Simulation summary

rev-vdW-DF2 run on the reaction HMe-amd* → Me-amd* + H* on Al-terminated RuAl(100), HMe-amd: N,N'-dimethylacetamidine, Me-amd: N,N'-dimethylacetamidinate (remark: this method missed its lab check) finished: barrier height from the adsorbed reactant to the transition state = 0.89 eV, energy of the activated complex relative to the reactant in the gas phase = -1.08 eV
r2SCAN with HSE06 band edges run on cubic Sc₂O₃ (Ia3̄, No. 206), carbon substitutional on oxygen (remark: an unsure finite-size correction; a charge may not be stable; the host's gap may be too narrow) finished: E(+4/+3) - E_VBM = 2.44 eV, E_CBM - E(+4/+3) = 3.25 eV
r2SCAN+rVV10 run on monolayer H-WSTe (Te–W–S, Te side down) stacked on monolayer MoSe₂ in the AbA CbC configuration, atomic planes listed from the bottom, A/B/C for anions, layers strained to share one in-plane unit cell (remark: not checked against measurements) finished: VBM at Γ relative to the vacuum level above = -5.955 eV, proportion of the valence-band-edge state localised in layer 1 from the bottom = 2 %, proportion of the valence-band-edge state localised in layer 2 from the bottom = 98 %, E_CBM(K) − E_vac (top side) = -5.421 eV, CBM weight on layer 1 from the bottom = 100 %, CBM weight on layer 2 from the bottom = 0.00 %
PBEsol on HSE06 geometries run on diamond cubic Si (Fd-3m), Ge on Si's site next to interstitial C, charge +1, spin 1/2, about Cs symmetry, nucleus: Si with 4 Si at 2.29 to 2.36 Å, 3.39 Å from the atom with the most spin, mean of 2 alike (remark: sensitive to the k-mesh; rough, as it's sensitive to the k-mesh; the isotropic part lacks core polarization) finished: A_iso(²⁹Si) = -23.1 MHz, axial spin-dipolar term b of the ²⁹Si A-tensor (A∥ = a_iso + 2b) = -1.74 MHz
transition-state theory with Eckart tunneling on PBE0-D3(BJ)//ωB97X-D3(BJ) run on gas-phase conversion of SiF₄ to SiF₃I via protonolysis by HI with release of HF (remark: the same calculation in ωB97M-V missed its lab check on rates) finished: log10 rate constant (cm3 molecule-1 s-1, 100 °C, high-P limit) = -35.4, log10 rate constant (cm3 molecule-1 s-1, 200 °C, high-P limit) = -30.5, log10 rate constant (cm3 molecule-1 s-1, 300 °C, high-P limit) = -27.3, log10 rate constant (cm3 molecule-1 s-1, 400 °C, high-P limit) = -25.0
r2SCAN+rVV10//rev-vdW-DF2 run on MoO(OH) + H → MoO + H₂O reaction with all species adsorbed on Mo(110) (remark: this method puts whole depositions too far uphill) finished: reaction energy with each species adsorbed separately = 1.68 eV
r2SCAN run on SiGe:Al (F-43m, [Al] = 1.5×10²¹ cm⁻³, 6.25% of the Si sublattice), atomically ordered alloy, neutral dopants on a regular lattice, r2SCAN cell of the dopant-free crystal, SOC off (remark: the same calculation in HSE06 missed its lab check) finished: optical m* (undoped host, RBA, same hole density p) = 0.347 mₑ, bare plasma frequency ωp of the pristine host under rigid-band p-type doping to the same carrier density = 2.41 eV
r2SCAN ΔSCF on r2SCAN+rVV10 geometries run on bare Pnma-NiSi(010) (shortest cell edge along b), surface Si atom (bonded to 4 Ni and Si, and to C of the adsorbate; level with the adsorbate-free surface's top heavy atom) beside intact adsorbed acetylacetone (enol), 0.89 nm⁻² coverage (remark: its lab check passed, but had no case like this; the thin slab distorts; the surface is metastable, as it has a lower form) finished: binding energy of the Si 2p3/2 photoemission line (zero at the Fermi level, calibrated using one measured line) = 99.38 eV, Si 2p3/2 BE shift from the substrate signal = -0.18 eV, initial-state component of the Si 2p3/2 binding energy shift with respect to the substrate line = -0.16 eV, final-state (screening) contribution to the Si 2p3/2 binding energy shift from the substrate line = -0.02 eV
r2SCAN+rVV10 run on AlMe3 adsorbed on fluorinated wurtzite ZnO(0001), with 5.6 bridging F per nm², adsorbed without dissociation, 0.92/nm² (remark: not checked against measurements; the slab has an unscreened polarization field; counts from the monomer, though the vapour can be largely dimers; at best metastable, as a reacted form is lower in r2SCAN+rVV10; a bond of the surface opens) finished: adsorption energy (negative if bound) = -2.03 eV
HSE06 on r2SCAN+rVV10 geometries run on HfO₂ (polar orthorhombic Pca2₁) doped with Mg on 3.12% of the cation sublattice and charge-balanced by vacancies on 1.56% of O sites, ε = 0% (biaxial), (111) film, Hf₃₁MgO₆₃ SQS supercell, uniform P reversal, spacer and polar layers trading places (remark: not checked against measurements; may be too low, as this method's own top may lie elsewhere; another path to the same state is lower) finished: ferroelectric switching barrier = 55.4 meV per formula unit
PBEsol run on Pd₂Al₃ (P3̄m1, No. 164), off-center Cl on the Al site, Al(2d) site (remark: not checked against measurements) finished: formation energy above that of the most favorable Cl site, at the Pd-rich extreme where the formation energy of a native defect falls to zero = 0.70 eV, formation energy above that of the most favorable Cl site, at the Al-rich extreme where the formation energy of a native defect falls to zero = 2.11 eV, formation energy relative to the most stable Cl site, at the midpoint of the chemical potential range = 1.36 eV
ωB97M-V//ωB97X-D3(BJ) run on gaseous CH2CHCH (remark: not checked against measurements) finished: adiabatic ionization energy (AIE) including structural rearrangement of the cation = 7.16 eV
scalar-relativistic r2SCAN run on isolated Si⁰–Zn⁰ atom pair, different orbitals for different spins, lowest state found (remark: spin-contaminated, so the true ground state's may differ) finished: number of spin-up minus spin-down electrons with the atoms 0.2 Å apart = 0.00, number of spin-up minus spin-down electrons with the atoms 0.6 Å apart = 0.00, number of spin-up minus spin-down electrons with the atoms 0.7 Å apart = 0.00
rev-vdW-DF2 run on Ru(chd) adsorbed on Ru(0001) precovered with 7.5 CO per nm², 1.59 nm² cell, chd: 1,3-cyclohexadiene (remark: this method missed its lab check on clean surfaces; the clean surface's cell may differ in width) finished: change in adsorption energy relative to the clean surface (positive = weaker binding) = 0.18 eV
B2GP-PLYP-D3(BJ)//ωB97X-D3(BJ) run on gas-phase dissociative electron attachment e⁻ + W(C2Me2)(CO)4 → W(CO)4⁻ + MeC≡CMe, C2Me2: 2-butyne (remark: not checked against measurements) finished: thermochemical threshold at 0 K = 0.54 eV
PBEsol Born charges run on amorphous SiO₂ with 4.1 OH/nm², cell's unreacted O-H bonds (5, held in place) around the step O-H* + SiMe3(OEt) → O-SiMe3* + EtOH, cell area 1.5 nm² (remark: not checked against measurements; one small patch, and a learned potential made the glass; the product may have lower forms; rough, from few k-points) finished: total IR absorption intensity of these bonds' stretches in the step's product state (E-field along the surface normal) = 97 km/mol
PBE0-D3(BJ) run on the gas-phase reaction Mo(CF3)Cl5 → MoCl5 + CF3 finished: r(Mo-C), leaving ligand, reactant geometry = 2.244 Å, total bond order to the leaving ligand (Wiberg-Mayer analysis) = 0.66, relaxed force constant of the cleaved bond, before cleavage = 137 N/m, net Bader charge on the leaving group in the reactant = -0.22 e, electronic dissociation energy to frozen fragments = 100 kJ/mol
r2SCAN run on non-crystalline In–Ga–Zn oxide with [In]:[Ga]:[Zn] = 5:1:3, In atom (bonded to 6 O; 3.91 Å from the defect) at an O vacancy (charge 0; the missing O was bonded to 2 In and 1 Zn; nearest metals In at 1.4 Å, In at 2.1 Å, Zn at 2.2 Å, In at 3.2 Å and Zn at 3.3 Å) (remark: such values missed their lab check, which had only other elements; a learned potential made the glass) finished: ¹¹⁵In quadrupolar coupling constant C_Q = 186 MHz, EFG tensor asymmetry = 0.50
transition-state theory on rev-vdW-DF2//r2SCAN+rVV10 (no better than guessing on published processes) run on amorphous Si₃N₄ with NH₂ and NH site densities of 4.3 and 4.3 nm⁻², respectively, vs. amorphous SiO₂ with an OH site density of 4.1 nm⁻², initial uptake of Hf(NO3)4 with no inhibitor, precursor partial pressure 10 Pa (remark: this method missed its lab check on sticking probabilities; first steps on ideal surfaces, not a film's selectivity; one patch of a glass that a learned potential made; the slab has a lower form; this approach missed its lab check on selectivity; uptake on Si3N4 may be too high) finished: log10 of the Si₃N₄/SiO₂ uptake rate ratio at 250 °C = 2.3, log10 of the Si₃N₄/SiO₂ uptake rate ratio at 350 °C = 1.7
r2SCAN-D4//ωB97X-D3(BJ) run on the gas-phase dissociative electron attachment e⁻ + FeBr(CO)2 → Fe(CO)2 + Br⁻ (remark: not checked against measurements; the double hybrid and the other functionals disagree; a ground state's spin is unsure) finished: thermochemical threshold at 0 K = 0.51 eV
LAK on r2SCAN geometries run on InGaZnO₄ in the amorphous phase, Zn atom (neighbours O at 2.00, 2.12, 2.14 and 2.15 Å; H at 1.72 Å; nearest metal In at 3.07 Å; 1.72 Å from the defect) at an O vacancy holding two H (charge +2; as one H on metal and a hydroxyl; the missing O was bonded to 2 Ga and 1 Zn; nearest metals Ga at 2.0 Å, Zn at 2.1 Å, Ga at 2.5 Å, Ga at 3.1 Å and In at 3.4 Å) (remark: such values missed their lab check; a learned potential made the glass) finished: C_Q (e²qQ/h) of ⁶⁷Zn = 18.0 MHz, EFG tensor asymmetry = 0.67
a mean-field microkinetic model on rev-vdW-DF2 (worse than guessing on published processes) run on three-step thermal Ir ALD on Ir(111) (cyclopentadienyliridium dicarbonyl, then NH₃, then H₂), doses: 10 Pa for 2 s then 100 Pa for 10 s then 100 Pa for 10 s, with 5 s purges (remark: this model missed its lab check; the precursor already loosens a ligand as it lands; the model has no sink for the precursor's carbon, so any that stays limits growth; no growth of Ir, with solid C favoured; that may be false, as this functional puts deposition too far uphill) finished: net Ir deposition per ALD cycle at 200 °C = 0.00 atoms/nm², net Ir deposition per ALD cycle at 300 °C = 0.00 atoms/nm²
DD-PBE0 on HSE06 geometries run on wurtzite AlN (P6₃mc, No. 186), oxygen substitutional on nitrogen complexed with the hydrogen interstitial, charge +1, spin 1/2, about Cs symmetry, nucleus: Al with 4 N at 1.88 to 1.90 Å, 3.96 Å from the atom with the most spin, mean of 2 alike (remark: this charge is never the stable one; the sign means little, as η is near 1) finished: quadrupole coupling constant CQ(²⁷Al) = 2.00 MHz
r2SCAN+rVV10 run on polar orthorhombic (Pca21) ZrO2 with La on 6.25% of the cation sites and compensating vacancies on 1.56% of the O sites, (001) film at 0% biaxial strain, one quasi-random Zr30La2O63 cell finished: effective CN of La = 6.6, average length of bonds to La = 2.396 Å, effective CN of Zr = 6.6, average length of bonds to Zr = 2.144 Å, effective CN of O = 3.3, average length of bonds to O = 2.149 Å
RPBE//rev-vdW-DF2 run on the reaction SiH4* → SiH3* + H* on Si-terminated C54-TiSi2(111) precovered with 7.3 Cl per nm², 1.36 nm² cell (remark: the layer has a lower arrangement that the search missed; the surface itself rearranges; counts from the reactant's rearranged layer; the top may be too high, as its layer is in a higher form than the reactant's; may include a further rebuilding of the surface; any barrier to entering the layer is left out) finished: energy of the activated complex relative to the reactant in the gas phase = 1.15 eV
scalar-relativistic r2SCAN run on an isolated pair of neutral Tc and Lu atoms, lowest electronic state found, the interaction energy over the bare nuclei's repulsion (remark: not checked against measurements; r2SCAN's free Tc atom has a configuration that isn't the lowest in CCSD(T)) finished: screening function at an interatomic distance of 1.8 Å = 6.33e-06, screening function at an interatomic distance of 2 Å = -9.13e-05
optB88-vdW//rev-vdW-DF2 run on RhCl(PF₃)₂* fragmentation step giving RhCl(PF₃)* + PF₃* on a RhAl(110) slab with an Al/Rh mixed termination (remark: the same calculation in rev-vdW-DF2 missed its lab check; it probably has a faster way to split; only an estimate, as no saddle converged) finished: barrier height from the adsorbed reactant to the transition state = 0.57 eV, energy of the activated complex relative to the reactant in the gas phase = -2.57 eV
PBEsol on HSE06 geometries run on SiO₂/GaN stack with interfaces on the polar GaN faces, N dangling bond (backed by three Ga) (charge -1; 1.0 Å into the GaN from the interface at the N face (000-1) of GaN; nearest its centre are N at 0.0 Å, Ga at 1.8 Å and Ga at 1.8 Å) in a stack (remark: atoms' shifts narrowly missed their lab check; one small model of the interface) finished: initial-state N 1s BE with the defect minus that without it, for one atom 0.0 Å from the defect center = -2.02 eV, average initial-state Ga 2p BE shift due to the defect for 3 atoms 1.8 Å from its center = -0.92 eV, initial-state Ga 2p BE with the defect minus that without it, for one atom 2.9 Å from the defect center = -0.56 eV, average initial-state N 1s BE shift due to the defect for 2 atoms 3.0 Å from its center = -0.66 eV, initial-state contribution to the defect-induced N 1s binding-energy shift ΔEB of an individual atom 3.1 Å from the defect center (algebraically lower of 2 distinct shifts at that distance) = -0.63 eV, defect-induced N 1s XPS binding energy shift in the initial-state approximation for the one atom of the higher-valued of 2 types located 3.1 Å from the center of the defect = -0.50 eV
CCSD(T)//PBE0-D3(BJ) run on gas-phase reaction MoO2Cl2 → MoO2Cl + Cl finished: bond dissociation enthalpy at 298 K = 402.4 kJ/mol
ωB97M-V//ωB97X-D3(BJ) run on gaseous FeCp2⁻, anion of: bis(cyclopentadienyl)iron (remark: the ion is at best metastable) finished: 2S+1 (ground state) = 4
optB86b-vdW run on 5-layer stack of MoS2 in AbA BcB CbC AcA CaC stacking, sites labeled bottom to top, uppercase for anions and lowercase for cations (remark: not checked against measurements) finished: interlayer gap d between layers 1 and 2 from the bottom, measured between facing atomic planes = 3.038 Å, interlayer gap d between layers 2 and 3 from the bottom, measured between facing atomic planes = 3.058 Å, interlayer gap d between layers 3 and 4 from the bottom, measured between facing atomic planes = 3.038 Å, interlayer gap d between layers 4 and 5 from the bottom, measured between facing atomic planes = 3.060 Å
r2SCAN-D4//ωB97X-D3(BJ) run on the gas-phase dissociative ionization e⁻ + VO(OMe)2 → VO(OMe) + OCH3⁺ (rearranged) + 2 e⁻ (remark: not checked against measurements) finished: thermochemical threshold at 0 K = 12.06 eV